DFT results

[DFT-r2SCAN] Ag2 Co1 Y8 [C2/m]: volume = 27 Å³/atom
[r2SCAN+rVV10] CsCl-type RuSi, copper dopant on a ruthenium site, 1/16 substitution: substitution energy = 2.7 eV
[MS0] Al1 Cu2 In1 O4 [C2/m], neutral vacant indium site, 32-atom supercell: net spin moment of the cell = 3 μB, largest spin moment on one atom = 0.409 μB
[DFT-PBEsol] VN [I41md]: energy of formation = -1.4 eV/atom; vs observed: VN (Fm-3m): formation enthalpy -217 kJ/mol (298 K)
[DFT-r2SCAN] Sn1 Ta3 [Pm-3n], cobalt dopant on a tin site, dopant: Co, 25%: lattice constant a = 5.239 Å, mean distance from the doped site to its 12 nearest neighbours = 2.870 Å, change in volume per atom = -3.146 %
[DFT-HSE06] ordered Ge0.6Si0.4 [C2/c], neutral vacant germanium site (site 3 of 3), 50-atom supercell: theoretical widest gap near the Fermi level = 0.252 eV, theoretical gap between filled and empty levels = 0.000 eV; vs observed: Ge0.6Si0.4 (alloy, amorphous): optical gap 1.41 eV (film, hydrogenated alloy)
[BLYP] C1 Nb2 Sb1 [R-3m], germanium dopant on an antimony site, 1/13 substitution (remark: doubtful: it includes the strain energy of another functional's geometry): substitution energy = 0.0 eV
[DFT-HSE06] rutile SnO2 [P42/mnm], Pd substituting for Sn, 1 in 8: substitution energy = 4.5 eV
[evGW0@r2SCAN] Al2 As1 Cu1 Se2 [I-4m2], bismuth dopant on a selenium site, 1/10 substitution (remark: doubtful): theoretical widest gap near the Fermi level = 0.627 eV
[DFT-r2SCAN] Al2 La3 O7 [I4/mmm]: density of states within about 0.4 eV of the Fermi level = 0.182 states/eV per atom
[DFT-HSE06] Mg1 Se4 Te2 Zn5 [P31m]: energy of formation = -0.9 eV/atom
[MACE-MPA-0 (machine-learned potential)] Mo4 Nb1 [I4/m], (110) facet, t_film = 15.0 Å: surface energy = 3.2 J/m2
[DFT (LDA)] As2 In6 N1 Sb3 [Cm]: density of states within about 0.4 eV of the Fermi level = 0.140 states/eV per atom
[optB88-vdW] Ca1 Ge1 N1 [P4/nmm], neutral germanium-on-calcium antisite defect, 24-atom supercell: density of states within about 0.4 eV of the Fermi level = 0.167 states/eV per atom
[HSE12] Au1 Cu1 La2 [Pmn21], (110) facet, t_film = 7.9 Å: work function = 2.9 eV
[DFT-r2SCAN] cubic RuSe2, (001) facet, t_film = 12.0 Å: ionization energy = 5.2 eV
[DFT-HSE06] Ag1 Pd4 Sr1 [F-43m], barium dopant on a strontium site, 1/4 substitution: density of states within about 0.4 eV of the Fermi level = 0.463 states/eV per atom
[DFT-r2SCAN] Al2 Ga1 In3 P6 [C222]: energy of formation = -0.5 eV/atom
[DFT (LDA)] Cr1 Ga2 Sb2 [Ibam], (010) facet, t_film = 11.7 Å: work function = 4.6 eV
[DFT-HSE06] Fe6 Ge4 Mg1, (0001)-oriented film, ≈13-Å-thick layer with the outermost Ge substituted by Sn, indices in the ordered crystal's lattice basis: theoretical band gap = 0.0 eV
[mBJ] Cd4 Hf1 O8 Sn1 [P2/m], neutral vacant oxygen site (next to 4 Cd and 1 Sn), 28-atom supercell: theoretical widest gap near the Fermi level = 1.702 eV, theoretical gap between filled and empty levels = 1.702 eV
[HSE12] Al1 N4 Nb1 W2 [Pm]: density of states within about 0.4 eV of the Fermi level = 0.193 states/eV per atom
[rev-vdW-DF2] Be6 S5 Se1 [P31m]: volume = 16 Å³/atom
[PBEsol+SOC] Al2 Fe1 Pd1 [P4/mmm], (110) facet, t_film = 4.1 Å: net moment = 0.6 μB/atom
[DFT-HSE06] Ca2LaCu [P4mm], (110) surface, 10.2 Å film: work function = 2.9 eV
[vdW-DF-cx] Al1 Mg1 O4 Sc1 [Imma], neutral fluorine interstitial, 28-atom supercell: theoretical gap between filled and empty levels = 1.041 eV
[SG4] ordered Ge0.375Si0.625 [P2/m]: theoretical widest gap near the Fermi level = 0.253 eV, theoretical gap between filled and empty levels = 0.253 eV
[DFT-PBEsol] As1 S3 Sc4 [I4/mmm], (100) facet, t_film = 13.1 Å (remark: doubtful): density of states within about 0.2 eV of the Fermi level = 0.555 states/eV per atom
[DFT-HSE06] Ge3 Nb4 Si5 Ti4 [Pm], antimony dopant on a silicon site (site 3 of 5), 1/10 substitution (remark: doubtful: it includes the strain energy of another functional's geometry): substitution energy = 1.2 eV
[HSE03] ordered Ga0.4Al0.6P [C2], (100) facet, t_film = 17.3 Å: theoretical smallest direct gap = 1.535 eV
[DFT-HSE06] wurtzite-stannite MgCu2SiS4, lead dopant on a silicon site, 1/4 substitution: substitution energy = 2.4 eV
[r2SCAN+rVV10] Co1 Cr1 Cu1 S4 [P222] (remark: doubtful): bulk modulus = 29 GPa